Computed values

Ba3Si2As4 (C2/c)
functional: r²SCAN+rVV10
mean Bader basin volume (Ba): 27.8 Å³
mean Bader basin volume (Si): 16.3 Å³
mean Bader basin volume (As): 35.1 Å³

BaZnAlGe2 (I-4m2)
functional: DFT (r2SCAN)
resistivity times mean free path along worst axis: 23.2 ×10⁻¹⁶ Ω m²

intermetallic MnFeAl (P4/nmm, No. 129)
functional: DFT (r2SCAN)
unscreened plasma energy of free electrons: 3.79 eV
least unscreened plasma energy over polarisations: 2.48 eV
lowest plasmon: 16.89 eV
plasmonic quality −ε1/ε2 at 633 nm: 0.18
sunlight absorbed by an opaque piece: 41 %
daylight through a 10 nm film: 26 %

intermetallic Ba$_{2}$PdPtIn$_{4}$ (Amm2, No. 38)
functional: DFT (r2SCAN)
states at the Fermi level per eV per atom of its element (Ba 5d): 0.36
states at the Fermi level per eV per atom of its element (Pd 4d): 0.15
states at the Fermi level per eV per atom of its element (Pt 5d): 0.20
states at the Fermi level per eV per atom of its element (In 5s): 0.054
states at the Fermi level per eV per atom of its element (In 5p): 0.44

hafnium nickel bismuth antimonide Hf$_{3}$Ni$_{4}$Bi$_{2}$Sb$_{2}$ (I$\bar{4}$2m, No. 121)
functional: DFT (r2SCAN)
nearest neighbours (Ni–Sb): 2.57 Å
nearest neighbours (Hf–Ni): 2.58 Å
nearest neighbours (Ni–Bi): 2.70 Å

intermetallic CrNi$_{6}$Ga (P4/mmm, No. 123)
functional: DFT (r2SCAN)
site moments (Cr): 2.31 μB

Rb3AsF6 (R3)
functional: DFT (r2SCAN)
electrons per atom (filled shells, Rb 4p): 6.0
band centre from the valence band top (filled shells, Rb 4p): -9.00 eV
electrons per atom (filled shells, As 4s): 1.7
band centre from the valence band top (filled shells, As 4s): -6.99 eV
electrons per atom (filled shells, As 4p): 1.3
band centre from the valence band top (filled shells, As 4p): -4.91 eV

lithium scandium aluminum sulfide Li$_{3}$Sc$_{2}$AlS$_{6}$ (C2/m, No. 12)
functional: r²SCAN shifted to the HSE06 gap
refractive index at 589 nm (perpendicular to the ab plane): 2.43
refractive index at 589 nm (along a): 2.63
refractive index at 589 nm (along b): 2.63